Simulation summary

According to ωB97M-V//r2SCAN+rVV10, the reaction Ga* + 3 HCl(g) + 2 pyridine(g) → Ga vacancy holding 3 H + GaCl3(py)2(g) (py = pyridine) at a top Ga atom (originally bonded to 3 O) on adsorbate-free β-Ga₂O₃(010) (surface area of 1.37 nm² per cell) (remark: not checked against measurements; the surface is metastable, as it has a lower form) has an overall reaction energy per atom removed of -5.99 eV.
According to ωB97M-V//r2SCAN+rVV10, the reaction Al* + 3 F* + NH3(g) → Al vacancy + AlF3(NH3)(g) at a top Al atom (originally bonded to 5 F) on α-AlF₃(011̄2) at its fivefold-coordinated site (surface area of 1.92 nm² per cell) (remark: not checked against measurements) has an overall reaction energy per atom removed of 3.67 eV.
According to r2SCAN+rVV10, the reaction La* + 3 F* + 3 Al(CH3)3(g) → La vacancy + La(CH3)3(g) + 3 AlF(CH3)2(g) at a top La atom (originally bonded to 9 F) on LaF3(0001) (1.33 nm² cell) (remark: this method missed its lab check on which materials etch) has an overall reaction energy per atom removed of 8.37 eV.
According to r2SCAN+rVV10, the reaction Cu* + 2 Cl* + NH3(g) → Cu vacancy + CuCl2(NH3)(g) at a top Cu atom (originally bonded to 4 Cl) on (001) facet of CuCl₂ (surface area of 1.67 nm² per cell) (remark: not checked against measurements; a lower magnetic state may exist) has an overall reaction energy per atom removed of 2.22 eV.